Simulation summary

Formula & Space group & System & Functional & Result \\
\hline
rhombohedral BeCdSSe & R3m & (11$\bar{2}$0) face, 7.7-Å-thick slab & PBEsol & mean distance to the nearest neighbour 2.189 Å; distance between the film's outermost nuclei 6.492 Å; shortest distance between two atoms 2.008 Å \\
tetragonal NiFe & P4/nmm & (100) face, 6.2-Å-thick slab & PBE & mean distance to the nearest neighbour 2.413 Å; distance between the film's outermost nuclei 4.810 Å; shortest distance between two atoms 2.392 Å \\
monoclinic SnSSe & P2$_1$/m & 2D form, 1-layer & r²SCAN+D3(BJ) & mean distance to the nearest neighbour 2.614 Å; height between the outermost atoms 3.202 Å; lattice constant a 3.742 Å; lattice constant b 6.465 Å \\
CaAgP & P-62m & (10-10) surface, 12.0 Å film & PBEsol & mean distance to the nearest neighbour 2.673 Å; distance between the film's outermost nuclei 10.90 Å; shortest distance between two atoms 2.545 Å \\
monoclinic HfTe$_3$ (hafnium tritelluride) & P2$_1$/m & 2D form, 1-layer & PBE+D3(BJ) & mean distance to the nearest neighbour 2.886 Å; height between the outermost atoms 6.693 Å; lattice constant a 3.886 Å; lattice constant b 5.861 Å \\
orthorhombic In$_2$BrI & Amm2 & (110) face, 9.8-Å-thick slab & PBEsol & mean distance to the nearest neighbour 3.036 Å; distance between the film's outermost nuclei 8.296 Å; shortest distance between two atoms 2.896 Å \\
rhombohedral NbSSe & R3m & 2D form, 2-layer-thick film & PBE+D3(BJ) & mean distance to the nearest neighbour 2.507 Å; height between the outermost atoms 9.311 Å; mean spacing of the layers 6.066 Å \\
TiSSe & P3m1 & sheet, 4 layers & PBE+D3(BJ) & mean distance to the nearest neighbour 2.452 Å; height between the outermost atoms 20.32 Å; mean spacing of the layers 5.772 Å \\